Ga replacing Al near the interface of an amorphous Al2O3 layer on amorphous InGa3Zn2O8, 1.2 Å into the amorphous Al2O3 from interface 2, at a site bonded to 4 O, Fermi level at the VBM of amorphous InGa3Zn2O8, against α-Ga and fcc Al by HISS (remark: one site in one model; includes a wider rearrangement of the stack; a hybrid's energy for a metal is a doubtful reference; not checked against measurements) => formation energy (charge 0) 2.91 eV
SiHI2 adsorbed on silicon-terminated IrSi(011) (lattice axes b < a < c) with a precoverage of 8.9 Cl per nm², 1.57 nm² cell by r²SCAN+rVV10//rev-vdW-DF2 (remark: the same calculation in rev-vdW-DF2 missed its lab check on clean surfaces) => formation energy (against HI(g), SiH4(g) and H2(g)) -2.52 eV
Al(C2H5) on Al-terminated NiAl(100) by r²SCAN+rVV10//rev-vdW-DF2 (remark: the same calculation in rev-vdW-DF2 missed its lab check) => formation energy (against Al(s), CH4(g) and H2(g)) 0.34 eV
cyclic adsorbate cyclo[C(CH)CHCHCHCH] on a Rh(100) slab by RPBE//rev-vdW-DF2 (remark: the same calculation in rev-vdW-DF2 missed its lab check) => formation energy (against CH4(g) and H2(g)) 6.93 eV
COH adsorbed on Ir(100) by RPBE//rev-vdW-DF2 (remark: the same calculation in rev-vdW-DF2 missed its lab check) => formation energy (against CH4(g), H2O(g) and H2(g)) 1.35 eV
a Si vacancy near the interface of Si2N2O on Si(001), 2.3 Å into the Si from interface 1, at a site bonded to 4 Si, Fermi level at the VBM of Si, against Si by HISS (remark: one site in one model; a nearby site is lower; a lower state of another sort isn't counted; not converged with the cell's size; not checked against measurements) => formation energy (charge -2) 6.82 eV
an As vacancy near the interface of HfO2 on Ga-terminated GaAs(001), 4.7 Å into the GaAs from interface 1, the upper cation-terminated (001) face of GaAs against HfO2, at a site bonded to 4 Ga, Fermi level at the VBM of GaAs, against grey As by r2SCAN (remark: one site in one model; not converged with the cell's size; not checked against measurements) => formation energy (charge -1) 4.11 eV
H at an interstitial site near the interface between the MoS2 monolayer and its amorphous Al2O3 overlayer, 1.0 Å into the amorphous Al2O3 from interface 1, bonded to 1 O at charge +1, bonded to 1 S at charge -1, Fermi level at the VBM of monolayer MoS2, against H2 molecules by HISS (remark: one site in one model; not converged with the cell's size; not checked against measurements) => formation energy (charge +1) -2.41 eV
Hf on Si's site near the interface of HfO2 on Si(001), 1.3 Å into the Si from interface 2, the lower (001) face of Si against HfO2, at a site bonded to 4 Si, Fermi level at the VBM of Si, against hcp Hf and Si by HSE06 (remark: one site in one model; includes a wider rearrangement of the stack; not converged with the cell's size; its depth differs with its charge; a hybrid's energy for a metal is a doubtful reference; not checked against measurements) => formation energy (charge +2) 0.83 eV
adsorbed H atom on the Si-terminated NiSi2(111) surface precovered with 13.0 Ni atoms/nm², 1.15 nm² cell by rev-vdW-DF2 (remark: this method missed its lab check on clean surfaces) => formation energy (against H2(g)) -0.13 eV, change in adsorption energy from the clean surface (positive if weaker) 0.15 eV
atomic H adsorbed on Mo(110) precovered with 1.7 PhMe per nm², 1.75 nm² cell by RPBE//rev-vdW-DF2 (remark: the same calculation in rev-vdW-DF2 missed its lab check on clean surfaces; the search may have missed a lower arrangement of the layer) => formation energy (against H2(g)) -0.65 eV
CH2C(O)CHC(CH2)O adsorbed on RuAl(110) exposing both Al and Ru atoms by RPBE//rev-vdW-DF2 (remark: the same calculation in rev-vdW-DF2 missed its lab check) => formation energy (against CH4(g), H2O(g) and H2(g)) 7.00 eV
H at an interstitial site near the interface between the WS2 monolayer and its amorphous HfO2 overlayer, 5.6 Å into the amorphous HfO2 from interface 2, bonded to 1 O at charge +1, bonded to 3 Hf at charge -1, Fermi level at the VBM of monolayer WS2, against H2 molecules by HSE06+D3(BJ) (remark: one site in one model; not checked against measurements) => formation energy (charge -1) 3.02 eV
Al(CH3)3I on the (101) face of Al/Cu-terminated θ-CuAl2 by RPBE//rev-vdW-DF2 (remark: the same calculation in rev-vdW-DF2 missed its lab check) => formation energy (against Al(s), CH4(g), HI(g) and H2(g)) 0.90 eV
Al(CH3) adsorbed on Al-terminated Al3Ti(110) precovered with 5.7 Al(CH3) per nm², 1.4 nm² cell by rev-vdW-DF2 (remark: this method missed its lab check on clean surfaces; the layer has a lower arrangement that the search missed; the search may have missed a lower arrangement of the layer) => formation energy (against Al(s), CH4(g) and H2(g)) 0.24 eV, change in adsorption energy from the clean surface (positive if weaker) 0.23 eV
interstitial oxygen near the interface between amorphous Al2O3 and the underlying amorphous InGaZn4O7, 0.7 Å into the amorphous Al2O3 from interface 1, bonded to 1 Al + 3 Zn at charge +1, bonded to 1 Al + 1 Ga + 1 Zn at charge -2, Fermi level at the VBM of amorphous InGaZn4O7, against O2 molecules by HSE06 (remark: one site in one model; the defect moves or rebonds away from this site; not converged with the cell's size; not checked against measurements) => formation energy (charge 0) 1.30 eV